TlGe<sub>24</sub>Si<sub>11</sub>O<sub>71</sub>F (P1) by r2SCAN meta-GGA -> density 3.46 g/cm³, cohesive energy 5.32 eV/atom
ThTeF<sub>2</sub> (P4/nmm) by r²SCAN+rVV10 -> density 7.72 g/cm³, energy above competing phases 60 meV/atom, cohesive energy 5.93 eV/atom